Computed values

| Compound | System | Theory | Remark | Infrared intensity (per cell, field normal to the surface) [km/mol] |
|---|---|---|---|---|
| amorphous SiO2 slab bearing 4.1 OH per square nanometer of surface | band of the bend of OH bonded to Si (mixed with the Si-O stretch of OH bonded to Si; the lower in wavenumber of 2 such; one mode per cell) at the reacting site before the step O-SiHCl2* + H2O → O-SiHCl(OH)* + HCl (earlier: SiHCl3 binds at O-H and loses Cl as HCl), 1.5 nm² cell | PBEsol | not checked against measurements; one small patch, and a learned potential made the glass | 98 |